DFT results

| compound | symmetry | method | result | measured |
|---|---|---|---|---|
| RbTeS3 | P-1 | r2SCAN+rVV10 shifted to the HSE06 gap | long-wavelength refractive index 2.51; clamped-ion dielectric permittivity ε(∞) 6.32; n at 589 nm 2.81; long-wavelength birefringence 0.559; optical birefringence at 589 nm 0.850; threshold energy for direct absorption of 1 per micrometer 2.50 eV | - |
| (C3H6O)(Br2) | C2/c | r2SCAN+rVV10 shifted to the HSE06 gap | long-wavelength refractive index 1.81; clamped-ion dielectric permittivity ε(∞) 3.27; n at 589 nm 1.89; long-wavelength birefringence 0.441; optical birefringence at 589 nm 0.556; Abbe number Vd 12 | - |
| CdNpBr6 | C2/m | r2SCAN+rVV10 shifted to the HSE06 gap | long-wavelength refractive index 1.99; clamped-ion dielectric permittivity ε(∞) 3.96; n at 589 nm 2.07; long-wavelength birefringence 0.065; optical birefringence at 589 nm 0.084; Abbe number Vd 16 | - |
| Sb2Te3 | C2/m | r2SCAN+rVV10 shifted to the HSE06 gap | long-wavelength refractive index 5.22; clamped-ion dielectric permittivity ε(∞) 27.3; n at 589 nm 5.56; long-wavelength birefringence 0.645; optical birefringence at 589 nm 1.260; threshold energy for direct absorption of 1 per micrometer 0.89 eV | Sb2Te3 (R-3m): electronic permittivity 50 (in the basal plane); Sb2Te3 (trigonal, R-3m): refractive index 9 |
| RbUPuO6 | C2/m | r2SCAN shifted to the HSE06 gap | long-wavelength refractive index 2.06; clamped-ion dielectric permittivity ε(∞) 4.23; n at 589 nm 2.17; long-wavelength birefringence 0.153; optical birefringence at 589 nm 0.233; threshold energy for direct absorption of 1 per micrometer 2.70 eV | - |
| GaGeI | Cmcm | r2SCAN+rVV10 shifted to the HSE06 gap | long-wavelength refractive index 3.02; clamped-ion dielectric permittivity ε(∞) 9.15; n at 589 nm 2.92; long-wavelength birefringence 0.604; optical birefringence at 589 nm 0.325; threshold energy for direct absorption of 1 per micrometer 0.97 eV | - |
| Tl2MnGeF6 | Fm-3m | r2SCAN+U shifted to the HSE06 gap | long-wavelength refractive index 1.86; clamped-ion dielectric permittivity ε(∞) 3.48; n at 589 nm 1.91; Abbe number Vd 23; threshold energy for direct absorption of 1 per micrometer 3.61 eV; computed onset–gap separation (E_onset − E_gap) 0.17 eV | - |
| HgCdS2 | Pmn21 | r2SCAN+rVV10 shifted to the HSE06 gap | long-wavelength refractive index 2.55; clamped-ion dielectric permittivity ε(∞) 6.51; n at 589 nm 2.65; long-wavelength birefringence 0.023; optical birefringence at 589 nm 0.047; threshold energy for direct absorption of 1 per micrometer 1.29 eV | - |